Ga₅BAs₆ (Pmm2, No. 25), neutral arsenic monovacancy (site 1 of 4), relative to the pure elements, supercell of 24 atoms; PBE+D3 (remark: doubtful: it includes the strain energy of another functional's geometry); formation energy: 3.24 eV
GaSb, tin at the gallium position, with 12.5% tin; GGA-PBE; lattice constant a: 6.309 Å; mean distance from the doped site to its 4 nearest neighbours: 2.871 Å; change in volume per atom: 4.596 %
wurtzite InSb (P63mc), (10-10) surface, 15.9 Å film; PW91; electron affinity: 3.94 eV [observed: InSb (phase not stated): electron affinity = 4.59 eV (77 K)]
(100)-oriented Zr₂Si surface (I4/mcm, No. 140), 13.1 Å slab; LDA; work function: 3.13 eV